Simulation summary

Ti7FeIn4N4 (C2/m), close pair
functional: DFT-r2SCAN
shortest Fe···Fe pair distance d_min: 2.844 angstrom

Sn8FeIr9 (Cm, No. 8), distant dopant pair
functional: DFT-PBEsol
shortest Fe···Fe pair distance d_min: 5.192 angstrom